First-principles data

At the r2SCAN+rVV10 level, a surface Ir atom (bonded to 9 Ir, and to N of the adsorbate; 0.1 Å above the adsorbate-free surface's top heavy atom; one of 3 alike) beside intact adsorbed NH on adsorbate-free Ir (111) facet (adsorbate coverage of 0.98 per nm²) shows a shortest bond length Ir-Ir of 2.67 Å, a longest bond length Ir-Ir of 2.79 Å and a bond length Ir-N (to the adsorbate) of 2.00 Å.